DFT results

| Compound | Symmetry | Case | Method | Remark | Core-level Ca 2p binding-energy shift (relative to Ca on Hf's site at charge -2) [eV] |
|---|---|---|---|---|---|
| monoclinic hafnia | P21/c | Ti replacing Hf complexed with Ca replacing Hf, charge -2, atom: Ca with 7 O at 2.20 to 2.42 Å, part of the defect | PBEsol ΔSCF on r2SCAN geometries | such values missed their lab check, which had only other elements | 0.23 |